SnPbAl₂Mn₂ in P4mm, tetragonal | PW91 (remark: doubtful: it includes the strain energy of another functional's geometry) | ΔEf: 0.07 eV per atom
Au₅HBr₄ in I4/mmm, tetragonal | r2SCAN+D3(BJ) | ΔEf: -0.02 eV per atom
Bi₂Pb₂Te₅ in Cm, monoclinic | PBE (remark: doubtful: it includes the strain energy of another functional's geometry) | ΔEf: -0.24 eV per atom; vs lab value: Bi2Pb2Te5 (P-3m1): formation enthalpy = -225 kJ/mol, or -0.259 eV/atom
Zr₂SrBaO₆ in Amm2, orthorhombic | PBEsol | ΔEf: -3.38 eV per atom
Au₃CsS₂ in P3̄m1, trigonal | PBE | ΔEf: -0.51 eV per atom
CsBa2PBr2 in P-6m2 | LDA | ΔEf: -1.75 eV per atom
MoSiC2 in P-4m2 | r2SCAN (remark: doubtful: it includes the strain energy of another functional's geometry) | ΔEf: 0.36 eV per atom
SnSi₅C₃Ge₃ in P3m1, trigonal | PBE (remark: doubtful: it includes the strain energy of another functional's geometry) | ΔEf: 0.37 eV per atom
Be₂HgCdSe₄ in P3m1, trigonal | LAK (remark: doubtful: it includes the strain energy of another functional's geometry) | ΔEf: -0.50 eV per atom
GaAl₂In₅Te₈ in C2, monoclinic | r2SCAN | ΔEf: -0.41 eV per atom
InSc₂PAs₂ in P6̄m2, hexagonal | PBEsol | ΔEf: -0.51 eV per atom
VNb₂Ta₂N₅ in C2/m, monoclinic | PBE | ΔEf: -1.14 eV per atom
B₆N₅P in Cm, monoclinic | PBEsol | ΔEf: -0.88 eV per atom
CrNa₂F₅ in C2/c, monoclinic | PBE+U | ΔEf: -3.07 eV per atom
Nb₂Ti₅N₇ in C2/m, monoclinic, 33% unlike-species pairs, C2/m ordering | PBE | ΔEf: -1.51 eV per atom
GaB₃Sb₄ in Amm2, orthorhombic | rev-vdW-DF2 | ΔEf: 0.43 eV per atom
C-type lanthana | PBE | ΔEf: -3.47 eV per atom; vs lab value: La2O3 (A-type, P-3m1): formation enthalpy = -1794 kJ/mol, or -3.719 eV/atom
SnZrPb₂O₆ in Pmm2, orthorhombic | r2SCAN | ΔEf: -2.19 eV per atom
Ga₃ScO₆ in Cm, monoclinic | revPBE (remark: doubtful: it includes the strain energy of another functional's geometry) | ΔEf: -2.03 eV per atom
β-tin(IV) nitride | SevenNet-0 (machine-learned potential) | ΔEf: 0.24 eV per atom
Cu₅Ca in P6/mmm, hexagonal | PBEsol | ΔEf: -0.10 eV per atom
Ru4Ni4Ge3Si5 in Pm | PBE (remark: doubtful: it includes the strain energy of another functional's geometry) | ΔEf: -0.40 eV per atom
Hg₃Sr₃As₂P in P6̄, hexagonal | PBE+SOC (remark: doubtful: it includes the strain energy of another functional's geometry) | ΔEf: -0.79 eV per atom
Li₃KH₈N₄ in I4̄, tetragonal | WC (remark: doubtful: it includes the strain energy of another functional's geometry) | ΔEf: -0.49 eV per atom